Calculated properties

According to PET-OMAD-S (machine-learned potential), Pd₈AgGa₂ (C2/m) (remark: without LO-TO splitting) has a top zone-centre optical mode of 229 1/cm.

At the hybrid DFT (HSE06) level, the (101̄0) surface of lead selenide (P6₃/mmc) (14.6-Å-thick slab) shows a computed band-gap energy of 0.67 eV. In the lab, bulk PbSe (Fm-3m) shows a band gap of 0.27 eV (approximate).

At the r2SCAN+SOC level, RhAgAuZn₃ (I4/mmm) shows a ΔHf of -0.28 eV atom⁻¹.

According to DFT (PBEsol), Ir_{V} in zircon gadolinium vanadate (1-in-6 replacement) has a computed widest DOS gap near the Fermi level EF of 1.631 eV and a computed E_gap (HOMO-LUMO) of 0.386 eV.

According to DFT (r2SCAN), the (1 0 0) surface of Pd₂ZnIn₂ (P4/mbm) (6.9-Å-thick slab) has a specific surface energy of 1.34 J/m².

According to PBEsol+DMFT, PtNi₅Ga₂ (I4/mmm) has a maximum dynamically screened moment of a d shell in the paramagnetic state of 0.209 Bohr magnetons and a maximum short-time (τ = 0) d-shell moment of 1.019 Bohr magnetons.

At the DFT (PBEsol) level, the (1 1 0) surface of PdAg₂GaF₆ (P1̄) (6.5-Å-thick slab) shows a computed band-gap energy of 0.00 eV.

According to DFT (PBEsol), SrNiS₃ (P6₃/mmc) has a V/N of 19.2 Å^3/atom.